Calculated properties

the reaction NH* + O* → OH* + N* on Al/Rh-terminated RhAl(110) | rev-vdW-DF2 | TS N···H distance (bond cleavage) 1.49 Å | forming H-O bond distance at the TS 1.16 Å | imaginary frequency of the transition state (magnitude, rigid slab) 1161 cm^-1 | net Bader charge of the adsorbate at the transition state -2.20 e | ZPE correction to the forward barrier -0.12 eV
TaN(101̄1) surface reaction Ta(NH₃)Br* → Ta(NH₂)Br* + H* (ε phase, N-terminated slab) | rev-vdW-DF2 | TS N···H distance (bond cleavage) 1.28 Å | imaginary frequency of the transition state (magnitude, rigid slab) 1291 cm^-1 | net Bader charge of the adsorbate at the transition state 0.80 e | ZPE correction to the forward barrier -0.14 eV
NH₃* + O* → NH₂* + OH* on Al-terminated Al₃Ti(110) | rev-vdW-DF2 (remark: the barrier may be too low, as DFT didn't follow the whole path) | TS N···H distance (bond cleavage) 1.50 Å | forming H-O bond distance at the TS 1.13 Å | imaginary frequency of the transition state (magnitude, rigid slab) 417 cm^-1 | net Bader charge of the adsorbate at the transition state -1.75 e | ZPE correction to the forward barrier -0.12 eV
reaction Mo(N(CH3)2)4(NH2)* → Mo(HN(CH3)2)(N(CH3)2)3(NH)* on Mo/N-terminated β-Mo2N(001) | rev-vdW-DF2 | TS N···H distance (bond cleavage) 1.28 Å | forming N-H bond distance at the TS 1.38 Å | imaginary frequency of the transition state (magnitude, rigid slab) 1437 cm^-1 | net Bader charge of the adsorbate at the transition state -1.20 e | ZPE correction to the forward barrier -0.13 eV
CHNH* → HCN* + H* on the Al-terminated Al₃Ta(110) surface | rev-vdW-DF2 | TS N···H distance (bond cleavage) 1.62 Å | imaginary frequency of the transition state (magnitude, rigid slab) 704 cm^-1 | ZPE correction to the forward barrier -0.21 eV
NH₂(a) → NH(a) + H(a) on the Co(0001) facet | rev-vdW-DF2 | TS N···H distance (bond cleavage) 1.35 Å | imaginary frequency of the transition state (magnitude, rigid slab) 1022 cm^-1 | net Bader charge of the adsorbate at the transition state -0.62 e | ZPE correction to the forward barrier -0.20 eV
CH₃NH₂* → CH₃NH* + H* on Ni/Si-terminated NiSi(111) | rev-vdW-DF2 | TS N···H distance (bond cleavage) 1.52 Å | imaginary frequency of the transition state (magnitude, rigid slab) 1104 cm^-1 | net Bader charge of the adsorbate at the transition state -0.64 e | ZPE correction to the forward barrier -0.22 eV
the reaction CH2NH* → CH2N* + H* on Si-terminated C54-TiSi2(111) | rev-vdW-DF2 | TS N···H distance (bond cleavage) 1.57 Å | imaginary frequency of the transition state (magnitude, rigid slab) 1099 cm^-1 | net Bader charge of the adsorbate at the transition state -1.51 e | ZPE correction to the forward barrier -0.20 eV
CH₂NH₂* → CH₂NH* + H* on Hf/N-terminated HfN(100) | rev-vdW-DF2 (remark: the program warned about an electronic state; the barrier may be too low, as DFT didn't follow the whole path) | TS N···H distance (bond cleavage) 1.49 Å | imaginary frequency of the transition state (magnitude, rigid slab) 551 cm^-1 | net Bader charge of the adsorbate at the transition state -0.70 e | ZPE correction to the forward barrier -0.17 eV
the reaction N2H4* → NH2NH* + H* on Rh(111) precovered with 7.9 NH per nm², 1.01 nm² cell | rev-vdW-DF2 (remark: the layer rearranges into a higher form than its reference, and a lower one may exist) | TS N···H distance (bond cleavage) 1.65 Å | imaginary frequency of the transition state (magnitude, rigid slab) 679 cm^-1 | net Bader charge of the adsorbate at the transition state -0.14 e | ZPE correction to the forward barrier -0.24 eV
NHN(a) → N₂(a) + H(a) on the Ru(101̄1) facet | rev-vdW-DF2 | TS N···H distance (bond cleavage) 1.44 Å | imaginary frequency of the transition state (magnitude, rigid slab) 1157 cm^-1 | net Bader charge of the adsorbate at the transition state -0.84 e | ZPE correction to the forward barrier -0.18 eV
surface reaction CH₃CNHCH₂* → CH₃CNCH₂* + H* on the Ni-terminated δ-Ni₂Si(100) surface (axes b < a < c) | rev-vdW-DF2 | TS N···H distance (bond cleavage) 1.39 Å | imaginary frequency of the transition state (magnitude, rigid slab) 1274 cm^-1 | net Bader charge of the adsorbate at the transition state -0.21 e | ZPE correction to the forward barrier -0.22 eV
NH₃(a) → NH₂(a) + H(a) on the Ir(111) facet | rev-vdW-DF2 | TS N···H distance (bond cleavage) 1.66 Å | imaginary frequency of the transition state (magnitude, rigid slab) 828 cm^-1 | net Bader charge of the adsorbate at the transition state -0.08 e | ZPE correction to the forward barrier -0.24 eV
the reaction NHNH* → NHN* + H* on N/Ti-terminated TiN(100) | rev-vdW-DF2 | TS N···H distance (bond cleavage) 1.36 Å | imaginary frequency of the transition state (magnitude, rigid slab) 1313 cm^-1 | net Bader charge of the adsorbate at the transition state -0.73 e | ZPE correction to the forward barrier -0.14 eV
HN(CH₃)₂* → N(CH₃)₂* + H* on Al/Ni-terminated NiAl(110) | rev-vdW-DF2 | TS N···H distance (bond cleavage) 1.71 Å | imaginary frequency of the transition state (magnitude, rigid slab) 365 cm^-1 | net Bader charge of the adsorbate at the transition state -0.63 e | ZPE correction to the forward barrier -0.26 eV
the reaction NH3* + Br* → NH2* + HBr* on Si-terminated TiSi(210) (axes b < c < a) | rev-vdW-DF2 | TS N···H distance (bond cleavage) 1.67 Å | forming H-Br bond distance at the TS 1.56 Å | imaginary frequency of the transition state (magnitude, rigid slab) 350 cm^-1 | net Bader charge of the adsorbate at the transition state -0.74 e | ZPE correction to the forward barrier -0.17 eV